Simulation summary

Task: estimate the GGA-PBEsol result for a (001)-oriented surface of Ni4Au2Si7 (C2/m) (22.4 Å thick).
Answer: density of states N(E) averaged over approximately E_F ± 0.2 eV 0.318 states/eV per atom

Q: What does vdW-DF-cx give for a (001)-oriented surface of TiTaSb (I4/mmm) (7.1 Å thick)?
A: The density of states N(E) averaged over approximately E_F ± 0.2 eV is 0.727 states/eV per atom.

Q: What does HISS give for DyAgPb (P6_3mc)?
A: The density of states N(E) averaged over approximately E_F ± 0.2 eV is 0.109 states/eV per atom, the spin polarisation of the electronic states near the Fermi level is 35.50 % and the maximum spin magnetic moment on a single atom is 5.057 μ_B.

Task: estimate the optB88-vdW result for a 2D form of TiSnSSe3 (Cm) (layer count 1).
Answer: density of states N(E) averaged over approximately E_F ± 0.2 eV 0.236 states/eV per atom

Task: estimate the BEEF-vdW result for a (010) thin film of Sc3RhGaAl2Sn2 (t_film ≈ 12 Å, surface ∥ parent {10-10}_hex, Zr replacing the outermost Sc).
Answer: density of states N(E) averaged over approximately E_F ± 0.2 eV 0.323 states/eV per atom

Task: estimate the r²SCAN+SOC result for a (110)-oriented surface of CaPb (P4/mmm) (20.1 Å thick).
Answer: density of states N(E) averaged over approximately E_F ± 0.2 eV 0.421 states/eV per atom

Q: What does r²SCAN give for a (100)-oriented surface of Ba2Sr6Ca (C2/m) (12.5 Å thick) (remark: doubtful)?
A: The density of states N(E) averaged over approximately E_F ± 0.2 eV is 1.481 states/eV per atom.

Q: What does HSE06 give for the (110) surface of Nb3Ni2 (I4/mmm) (9.0 Å film)?
A: The density of states N(E) averaged over approximately E_F ± 0.2 eV is 0.843 states/eV per atom.

Q: What does HSE06 give for MgScCu2 (Fm-3m)?
A: The density of states N(E) averaged over approximately E_F ± 0.2 eV is 0.541 states/eV per atom and the Fermi velocity averaged over the Fermi surface is 6.144 10⁵ m/s.

Task: estimate the HSE06 result for a (010)-oriented surface of PdNi2B (Cmcm) (8.3 Å thick).
Answer: density of states N(E) averaged over approximately E_F ± 0.2 eV 0.436 states/eV per atom

Q: What does r²SCAN give for the (010) surface of Y2PdGa2 (C2/m) (8.6 Å film)?
A: The density of states N(E) averaged over approximately E_F ± 0.2 eV is 0.751 states/eV per atom.

Q: What does GGA-PBEsol give for a (001) thin film of TiTa2W8 (approximately 14 Å thick, indexed in the unit cell of the ordered structure)?
A: The density of states N(E) averaged over approximately E_F ± 0.2 eV is 0.774 states/eV per atom.